DFT results

When Y2Ag2SeS3 (space group Cm) is calculated with DFT-PBEsol, the longitudinal wave speed cL in a polycrystal is 4.079 km s⁻¹, the polycrystalline shear wave velocity is 2.065 km s⁻¹ and the Debye characteristic temperature from elastic data is 242.1 K.

When Mg2SiTe3Se (space group Cm) is calculated with DFT-PBEsol, the longitudinal wave speed cL in a polycrystal is 2.977 km s⁻¹, the polycrystalline shear wave velocity is 1.497 km s⁻¹ and the Debye characteristic temperature from elastic data is 158.0 K.

We ran PET-OMat-S (machine-learned potential) on orthorhombic Al3BAs2P2 (space group Fmm2) and found that its longitudinal wave speed cL in a polycrystal is 7.056 km s⁻¹, its polycrystalline shear wave velocity is 4.127 km s⁻¹ and its Debye characteristic temperature from elastic data is 506.2 K.

When tetragonal V-Ir-Rh compound V2IrRh5 (space group I4/mmm) is calculated with DFT-HSE06, the longitudinal wave speed cL in a polycrystal is 6.728 km s⁻¹, the polycrystalline shear wave velocity is 3.960 km s⁻¹ and the Debye characteristic temperature from elastic data is 551.9 K.

We ran HSE03 on RhCdIn (space group Imma) and found that its longitudinal wave speed cL in a polycrystal is 4.352 km s⁻¹, its polycrystalline shear wave velocity is 2.340 km s⁻¹ and its Debye characteristic temperature from elastic data is 282.0 K.

When orthorhombic hafnium tungsten nitride HfW2N2 (space group Immm) is calculated with DFT-PBEsol, the longitudinal wave speed cL in a polycrystal is 5.571 km s⁻¹, the polycrystalline shear wave velocity is 2.860 km s⁻¹ and the Debye characteristic temperature from elastic data is 419.2 K.

We ran DFT-PBEsol on orthorhombic La-Ti-Pd-Rh compound La2Ti4Pd3Rh (space group Amm2) (remark: doubtful: it relaxed to a cell whose proportions differ from the given one's by over 8%) and found that its longitudinal wave speed cL in a polycrystal is 4.609 km s⁻¹, its polycrystalline shear wave velocity is 2.127 km s⁻¹ and its Debye characteristic temperature from elastic data is 263.0 K.

We ran PET-OMAD-S (machine-learned potential) on half-Heusler TaCoSn (space group F-43m) and found that its longitudinal wave speed cL in a polycrystal is 4.839 km s⁻¹, its polycrystalline shear wave velocity is 2.608 km s⁻¹ and its Debye characteristic temperature from elastic data is 337.1 K.

We ran DFT-PBEsol on tetragonal Rh-Ag compound RhAg2 (space group I4/mmm) and found that its longitudinal wave speed cL in a polycrystal is 4.495 km s⁻¹, its polycrystalline shear wave velocity is 2.140 km s⁻¹ and its Debye characteristic temperature from elastic data is 287.3 K.

When cubic Ta-Pt compound Ta3Pt (space group Pm-3n) is calculated with DFT-HSE06, the longitudinal wave speed cL in a polycrystal is 4.736 km s⁻¹, the polycrystalline shear wave velocity is 2.555 km s⁻¹ and the Debye characteristic temperature from elastic data is 329.1 K.

When cubic Sc-Cu compound ScCu5 (space group F-43m) is calculated with MACE-MPA-0 (machine-learned potential), the longitudinal wave speed cL in a polycrystal is 4.939 km s⁻¹, the polycrystalline shear wave velocity is 2.595 km s⁻¹ and the Debye characteristic temperature from elastic data is 361.0 K.

When orthorhombic ordered Hg0.25Mg0.75Te0.5Se0.5 (space group Amm2) is calculated with DFT-PBEsol, the longitudinal wave speed cL in a polycrystal is 3.552 km s⁻¹, the polycrystalline shear wave velocity is 1.664 km s⁻¹ and the Debye characteristic temperature from elastic data is 179.4 K.